Task: estimate the r²SCAN result for the point defect Sr_Al in InAl₃As₄ [P4̄3m, no. 215] (alloy with an ordered atomic arrangement).
Answer: distance between Sr and its nearest neighbor As in the 0 charge state 2.86 Å, strontium displacement from the lattice site in the 0 charge state 0.48 Å, distance between Sr and its nearest neighbor As in the -1 charge state 2.88 Å and strontium displacement from the lattice site in the -1 charge state 0.09 Å